Simulation summary

Within r²SCAN+rVV10 with HSE06 band edges, P63/mmc MoSe2(0001) on F-43m BeSe(110) is found to have a valence band offset of MoSe$_2$ with respect to BeSe of 1.10 eV and a conduction band offset of MoSe$_2$ with respect to BeSe of -0.836 eV.

Nb$_2$GaC (0001)/InSb (111)B, fit 3 was studied in r²SCAN+rVV10 (remark: this method failed a lab check: work of separation), where its W$_{sep}$ equals 3.39 J m-2.

SrTiO$_3$ (100) on Ca$_2$ZnN$_2$ (001) was studied in r²SCAN+rVV10 with HSE06 band edges, where its valence band offset of SrTiO$_3$ with respect to Ca$_2$ZnN$_2$ equals -1.69 eV and its conduction band offset of SrTiO$_3$ with respect to Ca$_2$ZnN$_2$ equals 0.0476 eV.

tetragonal HfO$_2$ (001) covered by TaC (100) was studied in r²SCAN+rVV10 with HSE06 band edges (remark: this method failed a lab check: a barrier's change between two metals on one substrate), where its E$_c$ − E$_F$ at the interface equals 1.55 eV and its E$_F$ − E$_v$ at the interface equals 4.76 eV.

Within r²SCAN+rVV10 with HSE06 band edges, R-3m BaGeF6(01-12) on P3121 Se(10-10) is found to have a valence band offset of BaGeF$_6$ with respect to Se of -5.00 eV and a conduction band offset of BaGeF$_6$ with respect to Se of 1.98 eV.

Within r²SCAN+rVV10, ScB$_2$ (11$\bar{2}$0)/Ag$_2$BaGeS$_4$ (100) (remark: this method failed a lab check: work of separation) is found to have a W$_{sep}$ of 1.68 J m-2.

The (121) surface of LiCu4 (space group I4/m) was studied in DFT (r2SCAN), where its work function Φ equals 4.23 eV.

IrO$_2$ (100)/CaAg (001) was studied in r²SCAN+rVV10, where its W$_{sep}$ equals 4.09 J m-2, its minimum interfacial distance equals 2.15 Å and its work function difference (IrO$_2$ minus CaAg) equals 3.11 eV.